Q: What does DFT (r2SCAN) give for tetragonal B1 Mn4 Sb2 in I4/mcm?
A: The density ρ is 7.15 g/cm^3, the formation energy with respect to competing phases is 156 meV per atom, the atomization energy per atom is 3.57 eV per atom and the DOS(E$_F$) is 0.66 per eV per atom.

Task: estimate the r2SCAN+rVV10 result for trigonal scandium aluminum telluride (ScAl$_3$Te$_6$) in P$\bar{3}$1c.
Answer: volume per atom 38.6 Å³ per atom

Task: estimate the DFT (r2SCAN) result for a (0001) slab of hexagonal scandium gallium boride (Sc$_3$GaB$_4$) in P$\bar{6}$m2.
Answer: surface energy γ 1.59 J/m²

Task: estimate the DFT (r2SCAN) result for tetragonal ordered Hf$_{0.5}$Zr$_{0.5}$C in I4$_1$/amd.
Answer: density ρ 9.54 g/cm^3, formation energy with respect to competing phases 4 meV per atom, atomization energy per atom 7.86 eV per atom and DOS(E$_F$) 0.12 per eV per atom

Q: What does a fit to the RPA's screening (on r2SCAN's bands) give for orthorhombic Hg3 Mg1 S3 Se1 in Pmm2?
A: The screening wave vector is 1.18 Å⁻¹.

Task: estimate the DFT (r2SCAN) result for MnP-type ruthenium monophosphide.
Answer: modulus of rigidity 101 GPa and elastic modulus 260 GPa

Q: What does DFT (r2SCAN) give for tetragonal manganese thorium uranium nitride (Mn$_2$ThU$_7$N$_{16}$) in P4/mmm?
A: The magnetic moment is 0.00 μB per atom.

Task: estimate the DFT (r2SCAN) result for the (11-2) surface of Cs2Cu4ScReTe4Se4 in C2.
Answer: surface energy γ 0.23 J/m²